vanadium aluminum carbide MAX phase / r²SCAN+rVV10 / magnetization M: 0.00 Bohr magnetons per atom